Simulation summary

We ran SG4 on orthorhombic Nb2Ru5Co [Pmmm, No. 47] and found that its DOS near EF (about ±0.2 eV) is 1.122 states/eV per atom.

We ran SOGGA on monoclinic LaZnSi2 [P2_1/m, No. 11] (remark: doubtful: it includes the strain energy of another functional's geometry) and found that its E_form is -0.58 eV per atom.

We ran MACE-MPA-0 (machine-learned potential) on tetragonal Y2Sc2O [P4/mmm, No. 123] and found that its GH is 46.93 GPa, its VRH-averaged elastic modulus E is 116.4 GPa, its C11 is 116.1 GPa, its C12 is 49.50 GPa, its C13 is 57.53 GPa and its C33 is 111.1 GPa.

We ran RPA@r²SCAN on rhombohedral LiScO2 [R-3m, No. 166] and found that its E_form is -3.11 eV per atom.

We ran DFT (PBEsol) on Nd2FeNiO6 [P4/mmm] and found that its E_form is -2.27 eV per atom.

We ran PET-OMat-S (machine-learned potential) on trigonal LiMnIrO6 [P-31c, No. 163] and found that its mean atomic volume is 11.2 Å³/atom.

We ran DFT (PBEsol) on Mn2BiSb3 [Fmm2] and found that its net spin moment is 0.95 μ_B/atom.

We ran DFT (PBEsol) on tetragonal MnGaGe [P4/nmm, No. 129] (-2% biaxial strain in the (001) plane) and found that its strain component in the direction normal to (001) is 1.129 %.

When rhombohedral NiAg2Cu4 [R3m, No. 160] is calculated with DFT (PBEsol), the mean atomic volume is 12.9 Å³/atom.

We ran DFT (r2SCAN) on monoclinic FeCo3Pt [P2_1/m, No. 11] (+0.75% biaxial strain in the (001) plane) and found that its DOS near EF (about ±0.2 eV) is 0.726 states/eV per atom, its spin polarisation in the vicinity of the Fermi level is -57.37 % and its maximum local spin moment is 2.987 μB.

We ran DFT (r2SCAN) on trigonal W2Ru [P-3m1, No. 164] (on the lattice of V2Ru) and found that its mean distance to the closest neighbouring atom is 2.541 angstrom and its avg. 1NN shell distance (W site) is 2.679 angstrom.

When hexagonal YPd2Zn [P6_3/mmc, No. 194] is calculated with hybrid DFT (HSE06) (remark: doubtful: it includes the strain energy of another functional's geometry), the relative energy E_rel (reference: Pmma structure) is -136.1 meV atom⁻¹.

We ran DFT (r2SCAN) on tetragonal Ag2NiAu [P4/mmm, No. 123] (at 3 GPa) and found that its lattice parameter along the a axis is 2.812 angstrom, its c-axis lattice parameter is 7.703 angstrom, its volumetric mass density is 12.85 g/cc, its mean distance to the closest neighbouring atom is 2.681 angstrom, its shortest Ag–neighbor distance in the first coordination shell is 2.638 angstrom and its longest Ag bond length in the first coordination shell is 2.905 angstrom.

When orthorhombic LaYAl2O6 [Imm2, No. 44] (at 12 GPa) is calculated with GW (G₀W₀@PBE), the calculated direct gap Eg,dir is 5.925 eV.

When tetragonal Si3GeS8 [I-42m, No. 121] is calculated with r²SCAN+rVV10, the average electron effective mass is 0.58 m₀.

We ran DFT (PBEsol) on Tl2SnCl6 [Fm-3m] (+0.75% biaxial strain in the (001) plane) and found that its volumetric mass density is 5.084 g/cc, its mean distance to the closest neighbouring atom is 2.673 angstrom, its shortest Cl–neighbor distance in the first coordination shell is 2.435 angstrom, its longest Cl bond length in the first coordination shell is 2.443 angstrom and its strain component in the direction normal to (001) is -0.789 %.

We ran DFT (PBEsol) on monoclinic Hf2Nb3Te4 [Cm, No. 8] and found that its DOS near EF (about ±0.2 eV) is 0.444 states/eV per atom.

We ran DFT (PBEsol) on tetragonal NiPtAl2 [P4/mmm, No. 123] (+1.5% shear strain between [100] and [001]) and found that its DOS near EF (about ±0.2 eV) is 0.415 states/eV per atom, its average electron speed at the Fermi level is 6.587 10⁵ m/s, its ΔE vs. the undeformed cell is 1.002 meV atom⁻¹ and its shear component of the stress tensor is 1.646 GPa.

We ran PBEsol+DMFT on monoclinic Zr2V2S7Se [Cm, No. 8] and found that its max. long-lived d moment (PM state) is 0.969 μB, its highest instantaneous on-site magnetic moment of the d electrons is 1.930 μB and its effective mass enhancement is 1.909.

When orthorhombic Ag2O [Pnma, No. 62] is calculated with DFT (PBEsol), the volumetric mass density is 9.282 g/cc, the mean distance to the closest neighbouring atom is 2.285 angstrom, the lattice parameter b is 3.001 angstrom, the c-axis lattice parameter is 7.926 angstrom and the avg. 1NN shell distance (Ag site) is 2.431 angstrom. In experiments on Ag2O (Pn-3m), the density is 7143 kg/m³ (290 K).

When tetragonal WRh2Al [P4/mmm, No. 123] (-2% biaxial strain in the (100) plane) is calculated with mTASK, the DOS near EF (about ±0.2 eV) is 0.242 states/eV per atom and the average electron speed at the Fermi level is 7.455 10⁵ m/s.

We ran GW (G₀W₀@r²SCAN) on monoclinic HfSn4S8Se2 [C2/m, No. 12] and found that its calculated VBM–CBM gap is 1.44 eV.

When trigonal LuCuMgAs2 [P3m1, No. 156] is calculated with DFT (r2SCAN), the E_form is -0.93 eV per atom.

When a sheet of Mo2S2SeTe is calculated with hybrid DFT (HSE06), the lattice parameter along the a axis is 3.270 angstrom, the lattice parameter b is 5.632 angstrom, the mean distance to the closest neighbouring atom is 2.455 angstrom, the geometric thickness (center to center of the outermost atoms) is 3.509 angstrom, the shortest Te–neighbor distance in the first coordination shell is 2.687 angstrom and the longest Te bond length in the first coordination shell is 2.691 angstrom.

We ran MACE-MPA-0 (machine-learned potential) on tetragonal WCu3Ni4 [I4/mmm, No. 139] and found that its lowest zone-centre optic mode frequency (negative when imaginary) is 111.3 cm^-1.

When rhombohedral Ni2Cu4Al [R3m, No. 160] (-0.8% biaxial strain in the (0001) plane) is calculated with DFT (PBEsol), the mean atomic volume is 11.3 Å³/atom.

We ran DFT (PBEsol) on tetragonal HfTiO4 [P-42_1m, No. 113] (remark: doubtful) and found that its average electron effective mass is 3.67 m₀.

When CTe2 [P42/mnm] (at 1 GPa) is calculated with r²SCAN+D3(BJ), the calculated direct gap Eg,dir is 1.433 eV.

When SnGe14Si [P3m1] is calculated with PET-OMat-S (machine-learned potential) (remark: without LO-TO splitting), the maximum zone-center phonon frequency (no LO-TO splitting) is 366 cm^-1.

When TiWS2Se2 [P-3m1] (-0.5% biaxial strain in the (0001) plane) is calculated with HISS, the DOS near EF (about ±0.4 eV) is 0.153 states/eV per atom.

We ran DFT (PBEsol) on SrZrTeO6 [P312] and found that its refractive index n (λ = 193 nm) is 2.189, its extinction coefficient k at 193 nm is 0.600, its mean long-wavelength refractive index is 1.925 and its extraordinary minus ordinary refractive index is -0.267.

When ZrCrSb [Pnma] is calculated with DFT (PBEsol), the maximum local spin moment is 2.488 μB.